The reaction Al(OH)2* + F* → Al vacancy + AlF(OH)2(g) at a top Al atom (originally bonded to 3 F and 3 O) on F-terminated α-Al2O3(0001) (10.2 F/nm²) (after surface restructuring, in a cell of 1.37 nm²) was studied in RPBE//r²SCAN+rVV10 (remark: not checked against measurements; the surface has many rebuilt forms, and lower ones may exist), where its desorption energy of the etch product equals 3.63 eV.
Within r²SCAN+rVV10, the reaction YCl3(N2H4)2* + 3 H* (on O) → Y vacancy holding 3 H + YCl3(N2H4)2(g) at a top Y atom (originally bonded to 5 O) on clean (111) surface of bixbyite Y2O3 (lateral cell area of 1.94 nm²) (remark: not checked against measurements; a state may be metastable) is found to have a desorption energy of the etch product of 6.31 eV.
Within ωB97M-V//r²SCAN+rVV10, the reaction Ga(acnac)3* → Ga vacancy + Ga(acnac)3(g) (acnac = 4-iminopent-2-en-2-olate) at a top Ga atom (originally bonded to 5 F) on five-coordinate site of GaF3(01-12) (lateral cell area of 2.01 nm²) (remark: not checked against measurements; a state may be metastable) is found to have a desorption energy of the etch product of 4.52 eV.
Within rev-vdW-DF2//r²SCAN+rVV10, the reaction Al(CH3CN)* + 3 F* → Al vacancy + AlF3(CH3CN)(g) at a top Al atom (originally bonded to 6 F) on α-AlF3(01-12) at its sixfold-coordinated site (lateral cell area of 1.92 nm²) (remark: not checked against measurements; a state may be metastable) is found to have a desorption energy of the etch product of 4.94 eV.
Within RPBE//r²SCAN+rVV10, the reaction Sn(NMe2)3* + F* → Sn vacancy + SnF(NMe2)3(g) at a top Sn atom (originally bonded to 6 F) on (001) SnF4 surface (lateral cell area of 1.65 nm²) (remark: not checked against measurements; a state may be metastable) is found to have a desorption energy of the etch product of 1.33 eV.